Calculated properties

## Rb2K5O2Br3 (I4/mmm)
r2SCAN meta-GGA results
V/N: 30.9 Å³/atom

## lithium yttrium sulfide (LiYS2) (R-3m, rhombohedral)
r²SCAN+rVV10, at 300 K with vibrations results
phonon-corrected volume V at 300 K from the r2SCAN meta-GGA: 20.59 Å³/atom

## Al2GeSe (I-42d)
DD-RSH-CAM with spin-orbit coupling results
theoretical energy by which the lowest direct gap exceeds the band gap with the DD-RSH-CAM functional: 0.12 eV

## Ca4ZrN4 (P-1)
r2SCAN meta-GGA results
bulk modulus: 93 GPa

## Fe3Pt5 intermetallic (Ibam, orthorhombic)
r²SCAN+DMFT at 600 K with a fixed double counting results
magnetic-ion PDOS normalized to the total DOS at the poorer DMFT gap edge (0 when the gap is absent or determined by a wide band): 0.00 %
DMFT lasting moment m averaged over the Fe sites: 2.64 Bohr magnetons

## barium platinum sulfide (BaPt2S3) (P41212, tetragonal)
r2SCAN meta-GGA results
net magnetization: 0.00 μ_B/atom

## titanium tantalum carbide (TiTaC2) (P4/mmm, tetragonal)
r2SCAN meta-GGA results
ΔE_f: -0.90 eV atom⁻¹

## CoNi5 intermetallic (P4/mmm, tetragonal)
r2SCAN meta-GGA results
net magnetization: 0.91 μ_B/atom